First-principles data

Task: estimate the r2SCAN+rVV10 result for lanthanum diarsenide (LaAs<sub>2</sub>) (P2<sub>1</sub>/c, No. 14) (temp. 300 K).
Answer: third-order anharmonic force in classically sampled thermal configurations as a percent of the harmonic force 19, four-phonon percentage of the total scattering rate of heat-carrying phonons 4 and off-diagonal contribution to lattice thermal conductivity in percent 2

Task: estimate the r2SCAN result for MgAl2TeS6 (C2/c) (at 300 K).
Answer: third-order anharmonic force in classically sampled thermal configurations as a percent of the harmonic force 18, four-phonon percentage of the total scattering rate of heat-carrying phonons 11 and off-diagonal contribution to lattice thermal conductivity in percent 9

Q: What does r2SCAN+rVV10 give for BaAu<sub>2</sub>SiSe<sub>3</sub>S (P1, No. 1) (temp. 300 K)?
A: The third-order anharmonic force in classically sampled thermal configurations as a percent of the harmonic force is 20, the four-phonon percentage of the total scattering rate of heat-carrying phonons is 14 and the off-diagonal contribution to lattice thermal conductivity in percent is 7.

Task: estimate the r2SCAN+U result for ZnMnFe<sub>4</sub>O<sub>8</sub> (F-43m, No. 216) (temp. 300 K).
Answer: third-order anharmonic force in classically sampled thermal configurations as a percent of the harmonic force 17, four-phonon percentage of the total scattering rate of heat-carrying phonons 4 and off-diagonal contribution to lattice thermal conductivity in percent 3

Q: What does r2SCAN give for Ba<sub>8</sub>Zr<sub>3</sub>Sb<sub>4</sub>O<sub>24</sub> (I4/mmm, No. 139) (temp. 600 K)?
A: The third-order anharmonic force in classically sampled thermal configurations as a percent of the harmonic force is 21, the four-phonon percentage of the total scattering rate of heat-carrying phonons is 12 and the off-diagonal contribution to lattice thermal conductivity in percent is 32.

Q: What does r2SCAN+rVV10 give for Cu2HgSnTe2Se2 (#5) (for T = 300 K)?
A: The third-order anharmonic force in classically sampled thermal configurations as a percent of the harmonic force is 24, the four-phonon percentage of the total scattering rate of heat-carrying phonons is 25 and the off-diagonal contribution to lattice thermal conductivity in percent is 4.

Q: What does r2SCAN+U give for norrishite (KLiMn<sub>2</sub>Si<sub>4</sub>O<sub>12</sub>) (temp. 300 K)?
A: The third-order anharmonic force in classically sampled thermal configurations as a percent of the harmonic force is 14, the four-phonon percentage of the total scattering rate of heat-carrying phonons is 23 and the off-diagonal contribution to lattice thermal conductivity in percent is 14.

Task: estimate the r2SCAN+rVV10 result for Sc<sub>3</sub>In<sub>3</sub>HfSe<sub>8</sub> (R-3m, No. 166) (temp. 300 K).
Answer: third-order anharmonic force in classically sampled thermal configurations as a percent of the harmonic force 20, four-phonon percentage of the total scattering rate of heat-carrying phonons 23 and off-diagonal contribution to lattice thermal conductivity in percent 23